{"formula": "In₃Ga₃Al₂N₈", "sg": "Cm", "case": "Hg replacing Al (site 1 of 2), site fraction 1/4", "xc": "GGA-PBE", "remark": "doubtful", "total spin moment per cell [Bohr magnetons]": 0.992}
{"formula": "elemental silicon", "sg": "R3̄m", "case": "neutral vacancy, 32-atom simulation cell, +1% equibiaxial strain parallel to (111)", "xc": "HSE", "remark": "doubtful", "total spin moment per cell [Bohr magnetons]": 0.500, "maximum atom-resolved spin moment [Bohr magnetons]": 0.095}
{"formula": "ordered Ge₁.₅Si₁.₅N₄", "sg": "Pm", "case": "B replacing Si (site 1 of 3), site fraction 1/6", "xc": "r²SCAN", "remark": "doubtful", "total spin moment per cell [Bohr magnetons]": 0.308, "maximum atom-resolved spin moment [Bohr magnetons]": 0.180}
{"formula": "MgZn₂In₂O₆", "sg": "R3m", "case": "N replacing O (next to 1 In and 3 Zn), 16.7% N-doped", "xc": "r²SCAN+rVV10", "remark": "doubtful: the moment doesn't fit the electron count, so bands are partly filled on this k-mesh", "total spin moment per cell [Bohr magnetons]": 0.801, "maximum atom-resolved spin moment [Bohr magnetons]": 0.319}
{"formula": "KSbSe2", "sg": "P2/c", "case": "Bi substituting for Se (site 2 of 2), 1 in 16", "xc": "GGA-PBE", "total spin moment per cell [Bohr magnetons]": 1, "maximum atom-resolved spin moment [Bohr magnetons]": 0.282}
{"formula": "KFeSe₂", "sg": "C2/c", "case": "Ni replacing Fe, site fraction 1/8", "xc": "GGA-PBEsol", "total spin moment per cell [Bohr magnetons]": 2, "maximum atom-resolved spin moment [Bohr magnetons]": 2.615}
{"formula": "Mg₂CdZnO₄", "sg": "Pm", "case": "neutral Mg vacancy (site 2 of 2), biaxially strained by +0.8% in the (001) plane (ordered-cell indices), supercell of 32 atoms", "xc": "DFT-LDA", "total spin moment per cell [Bohr magnetons]": 1.954, "maximum atom-resolved spin moment [Bohr magnetons]": 0.335}
{"formula": "CdHgSTe", "sg": "R3m", "case": "Ag substituting for Cd, 1 in 7", "xc": "DFT-LDA", "remark": "doubtful", "total spin moment per cell [Bohr magnetons]": 0.001, "maximum atom-resolved spin moment [Bohr magnetons]": 0.000}
{"formula": "Sn₃GeSi₂N₈", "sg": "C2", "case": "In replacing Si, site fraction 1/4", "xc": "GGA-PBEsol", "remark": "doubtful", "total spin moment per cell [Bohr magnetons]": 1, "maximum atom-resolved spin moment [Bohr magnetons]": 0.094}
{"formula": "cristobalite-type boron orthophosphate", "sg": "I4̄", "case": "neutral B vacancy, 30-site supercell", "xc": "vdW-DF-cx", "total spin moment per cell [Bohr magnetons]": 3, "maximum atom-resolved spin moment [Bohr magnetons]": 0.591}
{"formula": "Mo2S2SeTe", "sg": "P3m1", "case": "P substituting for Te, 1 in 4", "xc": "HSE", "remark": "doubtful", "total spin moment per cell [Bohr magnetons]": 0.500, "maximum atom-resolved spin moment [Bohr magnetons]": 0.061}
{"formula": "half-Heusler titanium nickel stannide", "case": "La replacing Ti, site fraction 1/8", "xc": "GGA-PBEsol", "remark": "doubtful: the moment doesn't fit the electron count, so bands are partly filled on this k-mesh", "total spin moment per cell [Bohr magnetons]": 0.622, "maximum atom-resolved spin moment [Bohr magnetons]": 0.058}
{"formula": "ordered Sn₀.₅Ge₀.₂₅Si₀.₂₅", "sg": "P4̄m2", "case": "Co replacing Si, site fraction 1/8", "xc": "GGA-PBEsol", "total spin moment per cell [Bohr magnetons]": 0.998, "maximum atom-resolved spin moment [Bohr magnetons]": 0.788}
{"formula": "MnBi2Se2Te2", "sg": "P1", "case": "I substituting for Se (next to 3 Bi), 1 in 8", "xc": "r²SCAN+rVV10", "remark": "doubtful", "total spin moment per cell [Bohr magnetons]": 0.090, "maximum atom-resolved spin moment [Bohr magnetons]": 4.359}
{"formula": "Mg₃CdZn₂O₆", "sg": "P3m1", "case": "N replacing O (site 2 of 6), 4.17% N-doped", "xc": "GGA-PBE", "total spin moment per cell [Bohr magnetons]": 0.995, "maximum atom-resolved spin moment [Bohr magnetons]": 0.369}
{"formula": "CsHgSb", "sg": "P6₃/mmc", "case": "Sn replacing Sb, 25% Sn-doped", "xc": "r²SCAN+D3(BJ)", "remark": "doubtful: the moment doesn't fit the electron count, so bands are partly filled on this k-mesh", "total spin moment per cell [Bohr magnetons]": 0.547, "maximum atom-resolved spin moment [Bohr magnetons]": 0.247}